## the reaction RuCl2(CO)2* → RuCl2(CO)* + CO* on Ru(0001) precovered with 4.9 I per nm², 1.02 nm² cell
r2SCAN+rVV10//rev-vdW-DF2 results
remark: the same calculation in rev-vdW-DF2 missed its lab check on clean surfaces' barriers; the barrier may be too low, as DFT didn't follow the whole path; it binds differently on the clean surface
energy of the transition state less that on the clean surface, both relative to the gas: 2.63 eV

## reaction MoCp(CO)2(NO)* → MoCp(CO)2* + NO* on Mo(110) precovered with 1.7 (Cp) per nm², 1.75 nm² cell
r2SCAN+rVV10//rev-vdW-DF2 results
remark: the same calculation in rev-vdW-DF2 missed its lab check on clean surfaces' barriers; the barrier may be too high, as the path starts above the reactants' lowest state; the clean surface's value is doubtful
energy of the transition state less that on the clean surface, both relative to the gas: -0.07 eV